{"formula": "m-HfO2", "case": "Sn substitutional on Hf paired with a C substitutional on O (Sn_{Hf}–C_{O}), charge -1, spin 1/2, on the O site with 4 Hf at a mean 2.20 Å, about C1 symmetry, nucleus: O with 4 Hf at 2.14 to 2.23 Å, 2.73 Å from the atom with the most spin", "xc": "r2SCAN on HSE06 geometries", "remark": "this charge is never the stable one; in a test radical the isotropic part was over 25% off the all-electron value", "¹⁷O hyperfine coupling (Axx + Ayy + Azz)/3 [MHz]": -8.36, "¹⁷O anisotropic hfi parameter (A∥ − a)/2 [MHz]": -4.15}
{"formula": "beta-Ga2O3", "sg": "C2/m", "case": "Te on O's site, charge +1, spin 1/2, on the O site with 3 Ga at a mean 1.91 Å, about Cs symmetry, nucleus: O with 3 Ga at 1.87 to 1.97 Å, 2.74 Å from the atom with the most spin, mean of 2 alike", "xc": "r2SCAN on HSE06 geometries", "remark": "this charge is never the stable one; in a test radical the isotropic part was over 25% off the all-electron value", "¹⁷O hyperfine coupling (Axx + Ayy + Azz)/3 [MHz]": -54.6, "¹⁷O anisotropic hfi parameter (A∥ − a)/2 [MHz]": -16.5}
{"formula": "monoclinic ZrO2", "case": "N substitutional on O paired with a N substitutional on O (N_{O}–N_{O}), charge +3, spin 1/2, on the O site with 3 Zr at a mean 2.09 Å and the O site with 3 Zr at a mean 2.09 Å, about C1 symmetry, nucleus: O with 4 Zr at 2.10 to 2.39 Å, 2.72 Å from the atom with the most spin", "xc": "r2SCAN on HSE06 geometries", "remark": "in a test radical the isotropic part was over 25% off the all-electron value", "¹⁷O hyperfine coupling (Axx + Ayy + Azz)/3 [MHz]": -4.05, "¹⁷O anisotropic hfi parameter (A∥ − a)/2 [MHz]": -1.59}
{"formula": "ordered Hf0.5Zr0.5O2", "sg": "Pc", "case": "Hf vacancy defect paired with a W substitutional on Hf (Vac_{Hf}–W_{Hf}), polar orthorhombic phase, Hf and Zr in alternate (001) planes, charge -3, spin 1/2, about C1 symmetry, nucleus: O with 1 W at 2.02 Å, 2 Zr at 2.15 to 2.26 Å and 1 Hf at 2.37 Å, 2.02 Å from the atom with the most spin", "xc": "r2SCAN on HSE06 geometries", "remark": "in a test radical the isotropic part was over 25% off the all-electron value", "¹⁷O hyperfine coupling (Axx + Ayy + Azz)/3 [MHz]": -1.79, "¹⁷O anisotropic hfi parameter (A∥ − a)/2 [MHz]": -3.77}
{"formula": "α-quartz SiO2", "case": "Zr substitutional on Si paired with a C substitutional on Si (Zr_{Si}–C_{Si}), charge -1, spin 1/2, about C1 symmetry, nucleus: O with 1 C at 1.31 Å and 1 Zr at 2.00 Å, 1.31 Å from the atom with the most spin", "xc": "r2SCAN on HSE06 geometries", "remark": "a lower, rearranged state exists; in a test radical the isotropic part was over 25% off the all-electron value", "¹⁷O hyperfine coupling (Axx + Ayy + Azz)/3 [MHz]": -78.0, "¹⁷O anisotropic hfi parameter (A∥ − a)/2 [MHz]": -16.2}
{"formula": "MgO", "sg": "Fm-3m", "case": "Rh on Mg's site, charge +2, spin 1/2, about D4h symmetry, nucleus: O with 6 Mg at 2.05 to 2.13 Å, 4.68 Å from the atom with the most spin, mean of 8 alike", "xc": "DD-PBE0 on HSE06 geometries", "¹⁷O hyperfine coupling (Axx + Ayy + Azz)/3 [MHz]": -0.26, "¹⁷O anisotropic hfi parameter (A∥ − a)/2 [MHz]": -0.33, "¹⁷O CQ [MHz]": -0.29, "net unpaired spin inside the atomic Voronoi polyhedron [electrons]": 0.001}
{"formula": "alpha-Al2O3", "sg": "R-3c", "case": "Al vacancy defect paired with a Ga substitutional on Al (Vac_{Al}–Ga_{Al}), charge -1, spin 1, about C1 symmetry, nucleus: O with 4 Al at 1.86 to 2.04 Å, 9.21 Å from the atom with the most spin", "xc": "r2SCAN on HSE06 geometries", "remark": "in a test radical the isotropic part was over 25% off the all-electron value", "¹⁷O hyperfine coupling (Axx + Ayy + Azz)/3 [MHz]": -11.3, "¹⁷O anisotropic hfi parameter (A∥ − a)/2 [MHz]": -11.2}
{"formula": "hafnon (HfSiO4)", "case": "vanadium substitutional on Hf, charge -2, spin 3/2, about C2v symmetry, nucleus: O with 1 Si at 1.59 Å and 1 Hf at 2.00 Å, 2.74 Å from the atom with the most spin, mean of 2 alike", "xc": "HSE06", "¹⁷O hyperfine coupling (Axx + Ayy + Azz)/3 [MHz]": -5.75, "¹⁷O anisotropic hfi parameter (A∥ − a)/2 [MHz]": -0.95, "¹⁷O CQ [MHz]": -3.71, "asymmetry parameter of the electric-field-gradient (EFG) tensor": 0.24, "net unpaired spin inside the atomic Voronoi polyhedron [electrons]": 0.021, "s-projected spin magnetization within the atom's PAW sphere [electrons]": 0.002}
{"formula": "hexagonal La2O3", "case": "native O interstitial paired with a Zr substitutional on La (O_{i}–Zr_{La}), charge +2, spin 1/2, about C1 symmetry, nucleus: O with 1 O at 1.33 Å, 1 Zr at 2.33 Å and 3 La at 2.57 to 2.97 Å, part of the defect and with the most spin", "xc": "DD-PBE0 on HSE06 geometries", "¹⁷O hyperfine coupling (Axx + Ayy + Azz)/3 [MHz]": -43.9, "¹⁷O anisotropic hfi parameter (A∥ − a)/2 [MHz]": -86.3, "net unpaired spin inside the atomic Voronoi polyhedron [electrons]": 0.468}